With HSE06 on r²SCAN geometries, we obtain for a Zn atom (bonded to 4 O; 2.40 Å from the defect) at interstitial H (charge -1; as a hydroxyl; nearest metals Zn at 2.4 Å, Zn at 2.5 Å, Zn at 2.6 Å, In at 3.3 Å and Ga at 3.4 Å) in amorphous InGaZnO4 of low density (5.53 g/cm³) (remark: such values missed their lab check; a learned potential made the glass; it may ionize in a larger cell; metals trap two of the electrons, and in HSE06 such forms are almost never as stable as charge +1; includes a lasting rearrangement of the glass; the sign means little, as η is near 1) a quadrupole coupling C_Q of ⁶⁷Zn of -14.4 MHz.